Computed values

t-phase (P42/nmc) HfO2 with Al and Y dopants on 6.25% and 6.25% of the cation sites and compensating vacancies on 3.12% of the O sublattice, σ = 0, single SQS configuration, Hf28Al2Y2O62
functional: HSE06 hybrid DFT
remark: not checked against measurements; the tetragonal cell is distorted, and is tetragonal only on average
shortest edge of the pseudocubic cell: 5.090 Å
middle edge of the pseudocubic cell: 5.095 Å
longest edge of the pseudocubic cell: 5.146 Å

Ru(0001), with a quarter layer of O in hcp hollows (2×2), I atom (in ISi; bonded to Si) of reacted SiI4 (split into ISi (on O and Ru) and 3 × I (on Ru)), coverage 0.99 per nm²
functional: r2SCAN on r2SCAN+rVV10 geometries
remark: other products may be lower
Bader charge of I (ground state): -0.51 e
Bader charge of I (with the core hole, counting its charge): 0.03 e
adsorbate's gain of Bader electrons with the core hole (which overstates the charge transfer): 0.89

O vacancy near the amorphous Al2O3/amorphous InGaZn4O7 interface, 1.4 Å into the amorphous InGaZn4O7 from interface 2, total charge +1, reaction: H in the O vacancy → the vacancy + H on a nearby anion
functional: HSE06 + transition-state theory with a kT/h prefactor
remark: one path at one site in one model; the products have a lower arrangement; not checked against measurements
log10 of the zero-point-corrected reverse rate per second (at 125 °C): 4.2
log10 of the zero-point-corrected reverse rate per second (at 400 °C): 8.0

a-Si3N4 with 4.3 NH2/nm² and 4.3 NH/nm², etch step (*N)3Si(NH2) + HF(g) + NH3(g) → (*N)3SiF + NH3(g) + NH3(g) (HF replacing NH2, with NH3 as the proton's relay), Si site with initial Si-N bond lengths of 1.72, 1.75, 1.77 and 1.77 Å, cleavage of the 1.72 Å bond, 1.16 nm² surface cell
functional: r2SCAN+rVV10
remark: a lower adsorbed state, with the proton already passed, may exist; a proton is already shared or passed in the adsorbed state; one patch of a glass that a learned potential made; one site of one small amorphous model; the surface is metastable, as it has a lower form
zero-point correction to the activation barrier (from the adsorbed state): -0.03 eV
zero-point correction to the co-adsorption energy of both molecules before reaction: 0.20 eV

gas-phase dissociative ionization e⁻ + InH3(NHMe2) → InH2(NHMe2)⁺ + H + 2 e⁻
functional: B2GP-PLYP-D3(BJ)//ωB97X-D3(BJ)
remark: not checked against measurements
thermochemical threshold energy at 0 K: 8.49 eV

Re(0001) with a terrace Cl coverage of 3.8 nm⁻², etch step *ReCl4 + *Cl → ReCl5(g) (the Re is an adatom, and takes Cl from the terrace), surface area of 1.05 nm² per cell
functional: rev-vdW-DF2//r2SCAN+rVV10
remark: not checked against measurements
reaction energy (to the adsorbed products, before desorption): 0.40 eV

bixbyite indium oxide (Ia-3), N interstitial, charge +3, C2 symmetry, local vibrational mode: the 2nd highest of 3, an asymmetric O-N-O stretch
functional: r2SCAN meta-GGA
remark: its lab check passed, but had no case like this
harmonic wavenumber: 1218 cm-1
harmonic wavenumber (¹⁵N in place of ¹⁴N at the defect's N): 1193 cm-1

a-InZnO (In:Zn = 1:1), Zn atom (bonded to 4 O; 3.32 Å from the defect) at an O vacancy (charge 0; the missing O was bonded to 3 In; nearest metals In at 1.8 Å, In at 1.9 Å, In at 2.7 Å, Zn at 3.0 Å and Zn at 3.3 Å)
functional: r2SCAN meta-GGA
remark: not checked against measurements; a learned potential made the glass; with the core hole its sign may differ
initial-state Zn 1s binding-energy shift (relative to its element's mean in the defect-free film): 0.28 eV
initial-state Zn 1s binding-energy shift (relative to the same atom without the defect): 0.04 eV